Simulation summary

Task: estimate the r²SCAN result for Ag2P2S7 [C2/m].
Answer: average volume per atom 22.7 Å3/atom

Task: estimate the PBEsol result for CdMoN2 [P6_3mc].
Answer: R at 589 nm 38.91 %, RI at 589 nm 3.603, imaginary refractive index (589 nm) 1.551, RI at 193 nm 1.958 and imaginary refractive index (193 nm) 2.437

Task: estimate the PBEsol result for Ti3In2 [R-3m].
Answer: average volume per atom 18.3 Å3/atom

Q: What does rVV10 give for C6H6N2O4S [Cc]?
A: The E_form is -0.29 eV per atom.